First-principles data

We ran PET-OMat-S (machine-learned potential) on Al2Ga2SbAs3 (space group Cmm2) and found that its bulk modulus is 57 GPa.

Measurements on bulk WS2 (3R, R3m) find a smallest direct gap of 2.06 eV (77 K, A exciton transition energy, exciton binding not added). When a 2D form of 3R-WS2 (thickness 1 layer) is calculated with HSE06@PBE, the computed smallest direct gap is 2.351 eV.